{"compound": "shorted capacitor of polar (Pca21) Hf0.5Zr0.5O2 (001) on Ti-ended TiN(111) and under Pd(111)", "system": "8 cation planes thick, ordered alloy, rock-salt TiN and fcc Pd strained to fit the film, abrupt single-domain model, polarization counted from cubic fluorite, polarized toward the top interface, at the interface that the polarization points toward", "method": "r²SCAN+rVV10", "remark": "not checked against measurements; the top electrode is strained by up to 5.4%; the film reconstructed here", "number of contacts per unit area between film O and electrode Pd atoms [per nm²]": 7.6, "minimum d(O–Pd) across the interface (film O, electrode Pd) [Å]": 2.34, "mean interfacial bond length between film O and electrode Pd [Å]": 2.36, "number of contacts per unit area between film Zr and electrode Pd atoms [per nm²]": 15.1, "minimum d(Zr–Pd) across the interface (film Zr, electrode Pd) [Å]": 2.74, "mean interfacial bond length between film Zr and electrode Pd [Å]": 3.03}